First-principles data

Q: What does hybrid DFT (HSE06) give for Al on Zr's site next to N on O's site in HfZrO4 in Pc (polar orthorhombic phase, Hf and Zr in alternate (001) planes, charge -1, spin 1/2, on the O site with 1 Hf and 2 Zr at a mean 2.11 Å, about C1 symmetry, nucleus: O with 2 Zr at 2.02 to 2.20 Å and 1 Hf at 2.12 Å, 2.7 Å from the atom with the most spin)?
A: The net p spin on the atom (in its PAW sphere) is 0.034 electrons.

Q: What does RPBE ΔSCF on r2SCAN+rVV10 geometries give for a surface Co atom (bonded to 9 Co, and to Zr of the adsorbate; 0.2 Å below the adsorbate-free surface's top heavy atom) beside intact adsorbed ZrCl4 on bare (0001)-oriented cobalt surface (surface coverage 1.19 nm⁻²) (remark: its lab check passed, but had no case like this; about the mean of a spin-split line)?
A: The core-level Co 2p3/2 binding-energy shift (relative to the substrate's own line) is 0.10 eV.

Q: What does r2SCAN on r2SCAN+rVV10 geometries give for an O atom (in HO2; bonded to O, and to Hf of the surface) of reacted H2O2 (split into HO2 (on Hf) and H (on O)) on clean m-HfO₂(001) (surface coverage 0.95 nm⁻²) (remark: the surface is metastable, as it has a lower form; other products may be lower)?
A: The Bader charge of O (ground state) is -0.64 e.

Task: estimate the DFT (r2SCAN) result for O-doped Si₃Ge (P-4m2, 6.25% of Ge sites substituted, 7.5×10²⁰ cm⁻³) (ordered alloy, periodic array of neutral dopants, at the undoped r2SCAN lattice, a competing form, site symmetry -42m) (remark: not checked against measurements).
Answer: energy relative to the preferred form with site symmetry mm2 1.11 eV, mean nearest-neighbor distance of O 2.149 Å and displacement of O from the lattice site 0.00 Å

Q: What does r2SCAN+rVV10 with HSE06 band edges give for Ni_Al in Al₂SbAs in P4̄m2 (ordered alloy, under the most favorable growth conditions for the defect, Δμ_Ni = -0.86 eV and Δμ_Al = -0.48 eV relative to the elemental phases) (remark: the defect may not keep this charge in a larger cell; not checked against measurements)?
A: The formation energy with Fermi level at valence band top (charge +2) is 2.70 eV.

Task: estimate the LAK on r2SCAN geometries result for F-43m ZnSe with [Br_Se] = 1.4×10²¹ cm⁻³ (6.25% of Se sites) (neutral dopants in a periodic supercell, undoped r2SCAN lattice parameters, without SOC) (remark: not checked against measurements).
Answer: Fermi level above the conduction band edge (undoped host with as many electrons in rigid bands) 1.238 eV and density of states at the Fermi level (undoped host with as many electrons in rigid bands) 6.2e+21 per eV per cm³

Q: What does r2SCAN with half a core hole give for an O atom (neighbours Zn at 2.01 Å (which has 4 O), In at 2.09 Å (5 O), In at 2.14 Å (6 O)) in amorphous In-Ga-Zn oxide (In:Ga:Zn = 3:1:2) (defect-free, quenched sample 7, 1 eV broadening, energy scale calibrated to ZnO's measured peak) (remark: not checked against measurements; a learned potential made the glass)?
A: The peak cross-section of the O K-edge absorption (1st of 4 peaks) is 1.06 Mb, the peak cross-section of the O K-edge absorption (2nd of 4 peaks) is 0.98 Mb, the peak cross-section of the O K-edge absorption (3rd of 4 peaks) is 0.59 Mb and the peak cross-section of the O K-edge absorption (4th of 4 peaks) is 0.43 Mb.

Task: estimate the RPBE on r2SCAN+rVV10 geometries result for a shorted FeCAP made of (001)-oriented Pca21 Hf₀.₅Zr₀.₅O₂ and (111)-oriented, titanium-terminated TiN electrodes (8 cation planes thick, ordered alloy, rock-salt TiN strained to fit the film, abrupt single-domain model, polarization counted from cubic fluorite, with Pt in place of the metal of the electrode's first plane at its top interface, at the top electrode) (remark: the same calculation in r2SCAN+rVV10 missed its lab check; an electrode reconstructed; includes any change in the interface's bonding).
Answer: change in the electron barrier on polarization switching (pointing away from the electrode minus toward it) -0.21 eV

Task: estimate the hybrid DFT (HSE06) result for O on C's site next to S on C's site in C in Fd-3m (charge +1, spin 1/2, about Cs symmetry).
Answer: net spin on all the C atoms 0.89 electrons, net spin on all the O atoms 0.09 electrons and net spin on all the S atoms 0.02 electrons

Q: What does ωB97X-D3(BJ) give for the gas-phase protolysis SnHCl + H2 → SnH2 + HCl?
A: The activation entropy at 298 K and 1 bar (from separated reactants, singlet path) is -111.8 J/(mol K) and the zero-point contribution to the activation enthalpy (from separated reactants, singlet path) is 6.2 kJ/mol.

Task: estimate the rev-vdW-DF2//r2SCAN+rVV10 result for GaN(0001) with F at three quarters of a monolayer relative to top Ga, after HF adsorption of 1.0 per nm² (in-plane supercell area: 1.05 nm2) (remark: the polar slab has an unscreened field).
Answer: shift of the vacuum level from the unmodified surface (against the potential deep in the slab) -0.62 eV

Q: What does hybrid DFT (HSE06) give for an O vacancy with 2 N in place of 2 O beside it near the interface of amorphous SiO2 on amorphous InGaZnO4 (model 2) (0.4 Å into the amorphous SiO2 from interface 1) (remark: one site in one model; one charge is only metastable; includes a wider rearrangement of the stack; its depth differs with its charge; this method missed its lab check)?
A: The transition level above valence band of amorphous InGaZnO4 (0/-2) is 3.74 eV.

Q: What does HSE06 on r2SCAN+rVV10 geometries give for AlN:Mg,Hf (8.33 and 8.33 cat%, respectively), layered hexagonal structure with the layers fixed flat (epitaxially strained to the (0001) plane of the wurtzite phase at +3% biaxial strain, single Al₄₀Mg₄Hf₄N₄₈ SQS) (remark: not checked against measurements)?
A: The energy relative to the wurtzite film is 134.7 meV per formula unit.

Q: What does r2SCAN-D4/SMD//B3LYP-D4 with no outer waters give for the aqueous equilibrium [Bi(C2O4)(H2O)6]⁺ + C2O4²⁻ ⇌ [Bi(C2O4)2(H2O)3]⁻ + 3 H2O (ligand, in any protonation state: oxalate) (remark: the same calculation in ωB97M-V/SMD missed its lab check; the method's mean absolute error on like measurements is 10.1 log units)?
A: The log10 of the binding constant at 25 °C is 15.4.

Q: What does r2SCAN+rVV10 give for Ca-substituted polar orthorhombic ZrO₂ with Ca on 6.25% of cation sites and 3.12% of the O sites vacant to compensate it ((111) film, equibiaxial strain 0%, one SQS realization, cell contents Zr₃₀Ca₂O₆₂) (remark: the polar phase is strongly distorted)?
A: The effective coordination number of Ca is 6.9, the mean bond length of Ca is 2.376 Å, the effective coordination number of Zr is 6.6, the mean bond length of Zr is 2.145 Å, the effective coordination number of O is 3.4 and the mean bond length of O is 2.152 Å.

Task: estimate the transition-state theory on RPBE//r2SCAN+rVV10 result for the etch step COF2(g) → COF (near the surface, with no covalent bond to it) + F (on 3 Mo) (COF2 breaking its C-F bond) on monolayer MoS2, with one top S in 16 missing (1.40 nm² cell) (remark: not checked against measurements).
Answer: log10 of the rate of crossing the barrier in s⁻¹ (from the gas at 1 Torr, per free site, 25 °C) -30.9, log10 of the rate of crossing the barrier in s⁻¹ (from the gas at 1 Torr, per free site, 250 °C) -16.4 and log10 of the rate of crossing the barrier in s⁻¹ (from the gas at 1 Torr, per free site, 600 °C) -8.4

Task: estimate the HSE06 on r2SCAN geometries result for an O atom (bonded to 1 In and 3 Ga; 3.67 Å from the defect) at interstitial H (charge -1; as a hydroxyl; nearest metals Ga at 2.3 Å, In at 2.7 Å, In at 2.8 Å, In at 3.1 Å and Ga at 3.2 Å) in amorphous indium gallium zinc oxide with an atomic ratio of In:Ga:Zn = 2:3:1 (remark: such values missed their lab check; a learned potential made the glass; it may ionize in a larger cell; metals trap two of the electrons, and in HSE06 such forms are almost never as stable as charge +1).
Answer: quadrupole coupling C_Q of ¹⁷O 3.39 MHz

Q: What does RPBE give for a 6-atom Al cluster on bare C54-TiSi₂(001) (unreacted with the surface) (remark: the same calculation in r2SCAN+rVV10 missed its lab check; a larger cell may hold a lower, longer shape; the thin slab distorts; the surface is metastable, as it has a lower form)?
A: The energy of the heaped or upright form less the flat-lying form is 0.16 eV.

Task: estimate the RPBE//r2SCAN+rVV10 result for the removal of one surface atom as Ni(g) on N adsorbed on clean NiAl(110), coverage 13.0 nm⁻² (in-plane supercell area: 0.92 nm2) (remark: not checked against measurements; a rebuilt layer, which a real surface needn't reach; an upper bound; its electronic state is in doubt; r2SCAN+rVV10's magnetism here may be an artefact).
Answer: removal energy (at the easiest site found, with any ligands taken from the surface) 4.91 eV

Q: What does PBEsol ΔSCF on r2SCAN+rVV10 geometries give for a Hf atom (bonded to 3 N and 5 C) of intact adsorbed HfCp(NMe2)3 on clean (010) face of orthorhombic NiSi (Pnma, shortest axis b) (surface coverage 0.44 nm⁻²) (remark: not checked against measurements; the thin slab distorts; the surface is metastable, as it has a lower form; less sure for a transition metal in a compound)?
A: The core-level Hf 4f7/2 binding-energy shift (relative to Hf bonded to 3 N and 5 C in gaseous HfCp(NMe2)3, after adding the adsorbate-free surface's work function) is 0.45 eV.

Q: What does DFT (r2SCAN) give for C on Ge's site next to N on Ge's site in diamond-cubic Ge in Fd-3m (net spin 0 μB at charge -1 and 1 μB at charge -2, in a metastable form at charge -1) (remark: it has rearranged away from the named sites; one charge is never the lowest (negative U); depends on the cell's size; such values missed their lab check)?
A: The relaxation energy (charge -1, from the geometry of charge -2) is 0.02 eV, the Huang Rhys factor (charge -1, from the geometry of charge -2) is 2.6, the effective phonon energy (charge -1, along the -1/-2 configuration coordinate) is 10 meV, the relaxation energy (charge -2, from the geometry of charge -1) is 0.03 eV, the Huang Rhys factor (charge -2, from the geometry of charge -1) is 3.1 and the effective phonon energy (charge -2, along the -1/-2 configuration coordinate) is 10 meV.

Q: What does r2SCAN ΔSCF on r2SCAN+rVV10 geometries give for a C atom (bonded to 3 H and C; C-C 1.51 Å) of intact adsorbed Ru(EtCp)2 on bare (110)-oriented molybdenum surface (surface coverage 0.89 nm⁻²) (remark: its lab check passed, but had no case like this; partly dissociated, with a bond stretched by over 18%)?
A: The core-level C 1s binding energy (from the Fermi level, calibrated to one measured line) is 284.85 eV.

Task: estimate the r2SCAN with HSE06 band edges result for Ir_Pb in Pb₂ZrTiO₆ in R3m (substitutional site 3a, coordination number 9 with O ligands, mean bond length at the site 2.77 Å) (remark: a lower state may be missing; spin-orbit coupling matters here, and is left out; less sure for a partly filled d or f shell; a charge may not be stable; the host's gap is unsure).
Answer: transition level above valence band (+2/+1) 1.33 eV, transition level below conduction band (+2/+1) 2.55 eV, transition level above valence band (+1/0) 1.48 eV and transition level below conduction band (+1/0) 2.40 eV

Task: estimate the binary-encounter-Bethe (BEB) theory on G0W0 levels//ωB97X-D3(BJ) result for gaseous RuMe(CO) (name: carbonyl(methyl)ruthenium) (remark: not checked against measurements).
Answer: total electron-impact ionization cross section at 8 eV 0.0390 Å², total electron-impact ionization cross section at 10 eV 0.806 Å², total electron-impact ionization cross section at 12 eV 1.91 Å², total electron-impact ionization cross section at 15 eV 3.58 Å², total electron-impact ionization cross section at 20 eV 6.61 Å² and total electron-impact ionization cross section at 30 eV 10.5 Å²

Task: estimate the DFT (LDA) result for a bilayer of HfSSe (S-Hf-Se from the bottom) sliding from AbC AcB to AbC BaC stacking (bottom-up stacking notation, uppercase anions) (remark: not checked against measurements).
Answer: peak interlayer shear stress (out of AbC BaC stacking) 279 MPa

Task: estimate the rev-vdW-DF2 result for the band of the rock of CH3 bonded to C (mixed with the twist of CH2 bonded to C and Rh; the 4th highest in wavenumber of 4 such; one mode per cell) at the reacting site after the step ZnEt2 → ZnEt* + Et* on Rh(111) with no preadsorbed species (slab model with a cell area of 1.0 nm²) (remark: not checked against measurements; the product may have lower forms).
Answer: infrared intensity (per cell, field normal to the surface) 0.0 km/mol

Task: estimate the harmonic transition-state theory on RPBE//rev-vdW-DF2 result for the reaction H2* → 2 H* on Al/Cu-terminated η2-CuAl(001) (axes b < c < a).
Answer: log10 of the forward rate constant in s⁻¹ (200 °C) 4.7, log10 of the forward rate constant in s⁻¹ (300 °C) 5.7, log10 of the forward rate constant in s⁻¹ (400 °C) 6.3, log10 of the backward rate constant in s⁻¹ (300 °C, per site at unit coverages) 5.8 and log10 of the reaction probability per collision from the gas (300 °C) -6.9

Q: What does r2SCAN + T-matrix give for Ga_Si in 4H-SiC in P6₃mc (4H, Si(h) site, q = -1) (remark: not checked against measurements; the defect's scattering is probably a little low; a charged defect's resonance can depend on the cell's size)?
A: The lowest resonant phonon-scattering frequency (sharp or broad, from the scattering phase shifts) is 6.1 THz.

Task: estimate the rev-vdW-DF2 result for the reaction cyclo[CH2CH2CH2CH2CH2CH2CH2CH]* → cyclo[CH2CH2CH2CH2CH2CH2CHCH]* + H* on Ir(100) (remark: not checked against measurements).
Answer: reaction energy (each species adsorbed separately) -0.75 eV

Task: estimate the HISS result for Mn_Zr in baddeleyite (ZrO₂) (net magnetization 1 μB (q = +2), 2 μB (q = +1)) (remark: the spin is unsure; may be a broken-symmetry spin state; the host also self-traps holes; such values missed their lab check).
Answer: vertical photoionization energy (hole release from charge +2) 2.24 eV

Task: estimate the RPBE on r2SCAN geometries result for Ptᵢ in IrSi in Pnma (remark: not checked against measurements; it pushes an atom of Ir off its site).
Answer: solution energy (against bulk Pt) 1.57 eV

Q: What does DFT (r2SCAN) give for an O atom (of a hydroxyl; neighbours Ga at 1.85 Å (which has 4 O), Zn at 2.13 Å (5 O); H at 0.981 Å; 0.98 Å from the defect) at interstitial H (charge -1; as a hydroxyl; nearest metals Ga at 2.3 Å, Ga at 2.5 Å, Ga at 2.6 Å, Zn at 2.7 Å and Ga at 2.9 Å) in amorphous gallium zinc oxide with an atomic Ga:Zn ratio of 5:1 (remark: such values missed their lab check; a learned potential made the glass; metals trap two of the electrons)?
A: The quadrupole coupling C_Q of ¹⁷O is 6.43 MHz and the field-gradient asymmetry η is 0.40.